gaseous butylphosphonic acid (BuPO3H2), P atom (bonded to 3 O and C), gas phase, single molecule | r2SCAN ΔSCF on r2SCAN+rVV10 geometries | P 2p3/2 XPS binding energy on the vacuum scale with single-line experimental calibration: 139.25 eV | ΔEB(P 2p3/2) relative to P bound to 3 H in PH3(g): 2.21 eV | initial-state P 2p3/2 chemical shift referenced to P bonded to 3 H atoms in the free PH3 molecule: 2.40 eV | final-state contribution to the P 2p3/2 core-level shift relative to P bonded to 3 H in gas-phase PH3: -0.19 eV
non-crystalline In–Ga–Zn oxide with [In]:[Ga]:[Zn] = 2:1:1, O atom (bonded to 2 In and 1 Ga; 2.77 Å from the defect) at interstitial H (charge -1; as H on metal; nearest metals Zn at 1.6 Å, In at 2.1 Å, Ga at 2.7 Å, Zn at 2.8 Å and In at 3.2 Å) | HSE06 on r2SCAN geometries (remark: such values missed their lab check; a learned potential made the glass; usually not the lowest form at this charge) | oxygen-17 quadrupolar coupling C_Q: 4.48 MHz
initially bare anatase TiO2(101), after replacing 0.9 O per nm² by S, 1.16 nm² cell | rev-vdW-DF2//r2SCAN+rVV10 | vacuum-level shift ΔE_vac from the unmodified surface, with the slab-interior potential as reference: 0.14 eV
exchange reaction RuF5(g) + Zn(C2H5)2(g) → Ru(C2H5)F4(g) + Zn(C2H5)F(g) | ωB97X-D3(BJ) | ΔrS(298 K, 1 bar): 16.2 J/(mol K) | zero-point vibrational energy contribution to the heat of reaction: 2.3 kJ mol⁻¹
wurtzite aluminum nitride, titanium atom occupying an aluminum lattice site (Ti_{Al}), charge-neutral, 1 unpaired spin | PBEsol (remark: the force constants are rough; sensitive to a small gap between the defect's levels) | k_stretch(Ti–N) for the nearest N: 11.9 eV/Å² | radial force constant kr between Ti and each of the 2nd to 3rd closest neighbouring N atoms: 7.2 eV/Å² | Ti–N stretching force constant for the 4th nearest N atom: 6.9 eV/Å²
reaction Mo(acac)* + O* → Mo(CH3C(O)CC(CH3)O)* + OH* on Mo(110), acac: acetylacetonate | rev-vdW-DF2 (remark: the barrier may be far too high, as the path may not begin at the reactant's lowest pose) | carbon-hydrogen distance in the activated complex (bond being broken): 1.62 Å | d(H–O) at the transition state for the incipient bond: 1.15 Å | ν_imag of the transition state (magnitude, slab frozen): 1026 cm⁻¹ | transition-state net Bader charge of the adsorbate: -2.11 e | E_ZPE(TS) − E_ZPE(IS): -0.15 eV
an N vacancy near the interface of Al2O3 on GaN(0001), 3.5 Å into the GaN from interface 2, the N face, (000-1), of GaN against Al2O3, at a site bonded to 4 Ga | HSE06 (remark: one site in one model) | net magnetic moment (spin only) in charge state -1: 0.00 μB | d_min(Ga–Ga) across the vacancy, q = -1: 2.67 Å
one Na atom on free-standing monolayer 1H-MoS2 with one S vacancy in the top face, under 2% biaxial tensile strain | RPBE on r2SCAN+rVV10 geometries (remark: not checked against measurements) | through-sheet diffusion barrier from above, starting at the landing site: 6.38 eV | through-sheet diffusion barrier from below, starting at the landing site: 6.09 eV